Q: What does DFT-r2SCAN give for the (100) surface of Cu17GaP9 (I-4m2)?
A: The surface formation energy is 0.9 J m-2.

Task: estimate the DFT-r2SCAN result for a (110)-oriented surface of ringwoodite (magnesium orthosilicate).
Answer: surface formation energy 2.0 J m-2

Task: estimate the r2SCAN+rVV10 result for a (100)-oriented surface of strontium nitrate (Sr(NO₃)₂) (Pa-3).
Answer: surface formation energy 0.4 J m-2

Q: What does DFT-r2SCAN give for a (10-12)-oriented surface of Zr₄Mn₃Fe₃Si₂ (P-6m2)?
A: The surface formation energy is 2.2 J m-2.

Task: estimate the DFT-r2SCAN result for a (11-22)-oriented surface of Ti₂Fe₃Zn (P-3m1).
Answer: surface formation energy 2.1 J m-2

Task: estimate the DFT-r2SCAN result for the (100) surface of Mn2SnN3 (Cmc21).
Answer: surface formation energy 1.0 J m-2

Q: What does DFT-PBEsol give for a (20-21)-oriented surface of WMo₃N₄ (P6₃mc)?
A: The surface formation energy is 2.4 J m-2.

Q: What does r2SCAN+rVV10 give for a (210)-oriented surface of rock-salt lead telluride (Fm-3m)?
A: The surface formation energy is 0.4 J m-2.